crystal & symmetry & case & theory & remark & result \\
\hline
am-HfO2 with a surface OH concentration of 6.7 per nm² & - & F atom (bonded to Ta, and to Hf of the surface; F-Ta 2.11 Å, F-surface Hf 2.18 Å) of intact adsorbed TaF5, adsorbate coverage of 0.84 per nm² & HSE06 ΔSCF on r2SCAN+rVV10 geometries & its lab check passed, but had no case like this; one small patch, and a learned potential made the glass & F 1s BE (vs. E_vac of the adsorbate-free surface, one-point calibration to experiment) 689.74 eV \\
Ga-Zn-O in the amorphous phase (Ga:Zn at. ratio 1:1) & - & O atom (neighbours Ga at 1.84 Å (which has 4 O), Ga at 1.85 Å (4 O), Ga at 2.01 Å (5 O)), defect-free, melt-quenched sample 2, broadened by 1 eV, energy scale aligned to the experimental peak of ZnO & LAK with a full core hole on r2SCAN geometries & not checked against measurements; a learned potential made the glass & cross-section at the top of the only O K-edge NEXAFS peak 1.38 Mb \\
AlN(0001) slab with a mixed top termination of 75% Al–OH and 25% Al–H2O & - & reacted HF (split into F (with no bond to the surface) and H (on O)), adsorbate coverage of 1.00 per nm² & r2SCAN on r2SCAN+rVV10 geometries & the slab has an unscreened polarization field; the surface is metastable, as it has a lower form; other products may be lower & vacuum level (VL) shift due to the adsorbate, referenced to the adsorbate-free surface 0.51 eV \\
Si3H8 adsorbed on the Si-terminated NbSi2(10-12) surface pre-covered by 16.3 F nm⁻² & - & slab area 1.53 × 10⁻¹⁴ cm² per cell & rev-vdW-DF2 & the surface itself rearranges; the layer rearranges into a lower form than its reference; it may split as it lands; the layer has a lower arrangement that the search missed; may include a further rebuilding of the surface & nearest-neighbour H_ads–Si_surf distance 1.73 Å; longest intra-adsorbate Si-H bond length 1.61 Å; intra-adsorbate Si–Si bond length 2.35 Å \\
Mo & Im-3m, no. 229 & (100) cleavage through a layer of interstitial B, 2.52 B atoms/nm² (1 per 4 primitive surface cells), charge-neutral supercell, cleaved between atomic layers 1.58 Å apart & r2SCAN & r2SCAN probably overstates the clean faces' magnetism & decohesion stress at 2.2 Å opening without atomic relaxation 11.2 GPa \\
β-Si3N4(0001) (6.0 NH2/nm², 6.0 NH/nm²) & - & Si atom (in Cl4H3N2Si2; bonded to 3 Cl and Si) of the adsorbed product of the step N-Si(SiCl3)Cl2* + N2H4 → N-Si(SiCl3)Cl(NHNH2)* + HCl (earlier: Si2Cl6 binds at N-H and loses Cl as HCl; SiCl3 = trichlorosilyl), adsorbate coverage of 0.67 per nm² & PBEsol ΔSCF on r2SCAN+rVV10 geometries & not checked against measurements; the product may have lower forms & Si 2p3/2 CLS vs. the Si site with 3 Cl and one Si as bonded neighbors in gas-phase Si2Cl6 -1.95 eV \\
NZr & Fm-3m, no. 225 & uniaxial tension along [111] superimposed on a constant hydrostatic pressure of 4 GPa, other stress components relaxed, stress and strain relative to the hydrostatic state & r2SCAN & - & transverse strain ε_[1-10] under an applied tensile strain of 15% -3.4 %; transverse strain ε_[1-10] under an applied tensile strain of 17.5% -3.7 %; transverse strain ε_[1-10] under an applied tensile strain of 20% -3.9 % \\
Mg:ZrO2 in the antipolar Pbca phase, 6.25 cation% Mg, with compensating V_O on 3.12% of O sites & - & in-plane cell vectors of the polar phase's (111) plane scaled by 0% biaxial strain, own orientation of lowest energy, one special quasi-random Zr30Mg2O62 cell & HSE06 on r2SCAN+rVV10 geometries & not checked against measurements & relative energy (polar Pca2_1 film = 0) 0.6 meV per formula unit \\
amorphous TiSi2O6 & - & reaction Ti-O + NH3 → Ti-NH2 + H-O of one molecule with one Ti-O bond, at one 1.79 Å bond picked as typical, with the attacked Ti bonded to 4 O, and the leaving O to 1 Si and 1 Ti at an angle of 129° to the bond & r2SCAN on r2SCAN+rVV10 geometries & barely checked against measurements; a learned potential made the glass; other bonds change too; probably about 0.2 eV too low, to judge by coupled cluster on molecules; the search is unsure in glasses with a metal; includes the molecule's move from another atom, where it may react more easily; the attacked bond doesn't fully break & activation energy relative to the molecule's lowest-energy state next to the bond 2.15 eV \\
initially clean Al(110) with 4.4 Cl atoms added per nm² & - & recoil ejection of Cl from the surface, single trajectory, topmost Cl bonded to 1 surface Al atom and given 4.973 eV of kinetic energy along the outward normal, 0.90 nm² supercell, T = 0 K & r2SCAN molecular dynamics & - & height of the Cl atom above its initial position at 116.24 fs 3.56 Å \\
near-interface O vacancy in a-SiO2/β-Ga2O3(-201) & - & 0.4 Å into the amorphous SiO2 from interface 1, total charge +2, reaction: H in the O vacancy + H on a nearby anion → the vacancy + H2 & r2SCAN & one path at one site in one model; an end point may not be fully relaxed; the climb out of an intermediate well exceeds this barrier; more than one step, with one saddle converged; the reactants have a lower arrangement; not checked against measurements & forward activation energy 0.54 eV \\
B4 OZn & - & Re replacing Zn, charge +3, spin 1, about C3v symmetry, nucleus: Re with 5 O at 1.86 to 2.10 Å, part of the defect and with the most spin & PBEsol on HSE06 geometries & - & Voronoi spin population of the atom 1.333 electrons \\
rutile O2Ti & - & W replacing Ti, spin magnetic moments of 1 and 2 μB in charge states +1 and 0, respectively & HISS + one-dimensional multiphonon theory with HSE06 coupling & depends on the cell's size; from an extrapolated curve; other routes probably dominate; such values missed their lab check badly, and real capture can be far faster & direct multiphonon electron capture cross-section at 300 K, charge state +1 8.1e-16 cm² \\
amorphous 1:2:1 indium-gallium-zinc oxide & - & O atom (neighbours Ga at 1.83 Å (which has 4 O), Ga at 1.87 Å (4 O), Zn at 1.93 Å (4 O)), defect-free, melt-quenched sample 7, broadened by 1 eV, energy scale aligned to the experimental peak of ZnO & r2SCAN with half a core hole & such values missed their lab check; a learned potential made the glass & onset energy of the oxygen K-edge NEXAFS spectrum at the 0.25 Mb level 533.09 eV; center of gravity of the O K-edge absorption from 528 to 548 eV 539.14 eV; O K-edge XANES peak energy (peak 1 of 2) 536.9 eV; energy of the 2nd of 2 maxima in the oxygen K-edge X-ray absorption spectrum 543.4 eV \\
zincblende GeSi & - & vanadium in an interstitial position, an ordered alloy, charge 0, spin 1/2, about C3v symmetry, nucleus: Si with 4 Ge at 2.38 to 2.42 Å and 1 V at 2.53 Å, 2.53 Å from the atom with the most spin & PBEsol on HSE06 geometries & the ground state is unsure; the isotropic part lacks core polarization & ²⁹Si Fermi contact term 15.4 MHz; axial spin-dipolar term b of the ²⁹Si A-tensor (A∥ = a_iso + 2b) -0.45 MHz \\
GaInO4Zn & P2/m, no. 10 & complex formed by a Zn-on-Ga antisite and N replacing O, cation-ordered model, O sublattice site surrounded by 2 Ga + 2 Zn at 1.99 Å on average, spin moment 2 μB at charge +2 and 1 μB at charge +1, higher-energy local minimum at charge +2 & HSE06 & one charge is never the lowest (negative U) & trap level Et − Ev (+2/+1) 1.12 eV; trap depth Ec − Et (+2/+1) 1.90 eV \\
pristine bixbyite Y2O3(111) & - & etch step *OH + *OH → *O + H2O(g) (H2O forming from OH and a neighbouring OH; once the site has reacted with 2 HBr), simulation box with 1.94 nm² in-plane area & transition-state theory on HSE06-D3(BJ)//r2SCAN+rVV10 & not checked against measurements; the initial surface may have a lower form; the products lie above the transition state; the saddle may be that of another motion & log10(k/s⁻¹) for barrier crossing at 25 °C -24.2; log10(k/s⁻¹) for barrier crossing at 250 °C -8.0; log10(k/s⁻¹) for barrier crossing at 600 °C 0.5 \\
monoclinic O2Zr & - & Pt replacing Zr, spin magnetic moments of 0 and 1 μB in charge states -2 and -3, respectively & HISS & one charge is never the lowest (negative U); from an extrapolated curve; such barriers missed their lab check, and real ones can be far lower & Marcus barrier for electron capture in charge state -2 0.24 eV \\
otherwise clean GaAs(111)B-2×2 & - & reaction C(CH3)3* → H* + CH2C(CH3)2(g) (β-hydride elimination; the group's β H atom goes to the As atom that bore the alkyl) at two atoms of one trimer (As-C(CH3)3 and bare As), slab model with a 1.66 nm² lateral cell & rev-vdW-DF2//r2SCAN+rVV10 & not checked against measurements; other bonds change too; the initial surface has a lower form & reaction energy with products at infinite separation 0.97 eV; surface reaction energy excluding product desorption 0.67 eV \\
adsorbed CF4 on clean InP(110) & - & intact molecule, surface coverage 0.68 nm^-2 & rev-vdW-DF2//r2SCAN+rVV10 & the same calculation in r2SCAN+rVV10 missed its lab check & adsorption energy E_ads (negative = exothermic) -0.16 eV \\
amorphous SiO2 with fluorine, reconstructed & - & one impact of a neutral 25 eV Ar atom, incident along the normal, aimed at a point 0.1 Å from the highest atom, which is F, on a line that passes 0.10 Å from F 0.8 Å above the top and 1.02 Å from Si 0.4 Å below the top, slab at 0 K, at the moment of the greatest force on the projectile & r2SCAN molecular dynamics & one trajectory, not a mean; a learned potential made the glass & instantaneous force on the projectile 32.0 eV/Å; projectile distance to the closest fluorine atom 1.54 Å \\
parallel bilayer of H-WTe2 on PtS2 midway between AbC AbA and AbC BcB stacking & - & anion positions in capital letters, lowest plane first, strained to remove the lattice mismatch & optB86b-vdW & not checked against measurements & potential step ΔV (upper minus lower vacuum) 347.1 mV \\
substitutional N on an O site near the amorphous Al2O3/amorphous In3GaZn2O8 interface & - & distance to interface 1 = 0.1 Å, in a-In3GaZn2O8, nearest neighbors 1 × Al, 1 × Ga, 1 × In & HSE06 & one site in one model; the glass itself may hold the carrier; includes a wider rearrangement of the stack; not converged with the cell's size; an unsure charge correction; its depth differs with its charge; this method missed its lab check; includes rebonding & charge transition level above the a-In3GaZn2O8 VBM for +3 → +4, at the fixed geometry of the initial charge state 0.21 eV; energy gained by relaxing the defect in charge state +4 from the geometry of charge state +3 1.75 eV; 1D configuration coordinate offset ΔQ, charge states +4/+3 7.7 amu^½ Å \\
CdMg3Te4 & P-43m, no. 215 & Li replacing Mg, ordered alloy & r2SCAN+rVV10 & - & Bader charge of the Li atom in charge state +1 0.87 e; Bader charge of the Li atom in charge state -1 0.87 e \\